* Mg4Ag3Au in Im-3m, Cu substituting for Mg, 1 in 16: PBEsol (remark: doubtful) density of electronic states g(E) within roughly 0.4 eV on either side of the Fermi level 0.315 states/eV per atom
* Si2GeC in Pm, monoclinic: GFN1-xTB (tight binding) atomic volume 16.6 Å³/atom
* ordered Cs2Na1.5Li0.5SiO4 in P1, triclinic: MACE-MPA-0 (machine-learned potential) bulk modulus K 29 GPa
* epsilon-hafnium dihydride in I4/mmm, tetragonal: PBEsol density of electronic states g(E) within roughly 0.4 eV on either side of the Fermi level 0.188 states/eV per atom
* MoSSe in P63mc, sheet, 1 layer: PBE+D3(BJ) (remark: doubtful) E_vac − E_VBM 5.24 eV
* Nb2WCN2 in Amm2: SevenNet-l3i5 (machine-learned potential) minimum optical phonon frequency ω_min at the Γ point (imaginary modes negative) 90.02 cm^-1
* Sn3S4Se2 in C2/m, monoclinic, isolated sheet, layer count 1: vdW-DF-C09 E_vac − E_VBM 6.34 eV
* CoNiSi4 in Pmmn, (100) surface, 7.6 Å film: r2SCAN WF 5.09 eV